Computed values

* low-density amorphous InGaZnO₄ (5.53 g/cm³), In atom (bonded to 4 O at 2.01 to 2.14 Å), quenched, defect-free, sample ID 7: HSE06 on r2SCAN geometries (remark: such values missed their lab check, which had only other elements; a learned potential made the glass) C_Q (e²qQ/h) of ¹¹⁵In 343 MHz
* a-In–Ga–Zn–O with cation ratio In:Ga:Zn = 3:1:2, In atom (bonded to 5 O and 1 H; to 5 O without the defect; 1.81 Å from the defect) at interstitial H (charge -1; as H on metal; nearest metals Zn at 1.8 Å, In at 1.8 Å, Ga at 2.3 Å, Zn at 2.6 Å and In at 3.5 Å): LAK on r2SCAN geometries (remark: such values missed their lab check, which had only other elements; a learned potential made the glass; usually not the lowest form at this charge) C_Q (e²qQ/h) of ¹¹⁵In -337 MHz
* a-In–Ga–Zn–O with cation ratio In:Ga:Zn = 10:1:1, In atom (bonded to 5 O; 3.59 Å from the defect) at an O vacancy (charge 0; the missing O was bonded to 2 In and 1 Ga; nearest metals Ga at 1.8 Å, In at 2.1 Å, In at 2.6 Å, In at 3.1 Å and In at 3.2 Å): LAK on r2SCAN geometries (remark: such values missed their lab check, which had only other elements; a learned potential made the glass; it may ionize in a larger cell; the sign means little, as η is near 1) C_Q (e²qQ/h) of ¹¹⁵In -132 MHz
* a-In–Ga–Zn–O with cation ratio In:Ga:Zn = 4:1:1, In atom (bonded to 6 O; 3.64 Å from the defect) at interstitial H (charge -1; as a hydroxyl; nearest metals Ga at 2.4 Å, In at 2.6 Å, In at 2.7 Å, In at 2.8 Å and In at 3.2 Å): LAK on r2SCAN geometries (remark: such values missed their lab check, which had only other elements; a learned potential made the glass; metals trap two of the electrons, and in HSE06 such forms are almost never as stable as charge +1; includes a lasting rearrangement of the glass) C_Q (e²qQ/h) of ¹¹⁵In 238 MHz
* amorphous form of In₂O₃, In atom (bonded to 5 O; 3.83 Å from the defect) at interstitial H (charge -1; as H on metal; nearest metals In at 1.8 Å, In at 2.0 Å, In at 2.5 Å, In at 3.3 Å and In at 3.7 Å): HSE06 on r2SCAN geometries (remark: such values missed their lab check, which had only other elements; a learned potential made the glass; usually not the lowest form at this charge) C_Q (e²qQ/h) of ¹¹⁵In 112 MHz
* a-InGaO (In:Ga = 2:1), In atom (bonded to 6 O at 2.13 to 2.55 Å), quenched, defect-free, sample ID 1: HSE06 on r2SCAN geometries (remark: such values missed their lab check, which had only other elements; a learned potential made the glass) C_Q (e²qQ/h) of ¹¹⁵In 192 MHz
* amorphous In-Ga-Zn oxide (In:Ga:Zn = 2:1:1), In atom (bonded to 5 O; 3.69 Å from the defect) at an O vacancy (charge +2; the missing O was bonded to 3 In; nearest metals In at 2.2 Å, In at 2.5 Å, Ga at 2.7 Å, Zn at 2.7 Å and Zn at 2.8 Å): HSE06 on r2SCAN geometries (remark: such values missed their lab check, which had only other elements; a learned potential made the glass; includes a lasting rearrangement of the glass) C_Q (e²qQ/h) of ¹¹⁵In -313 MHz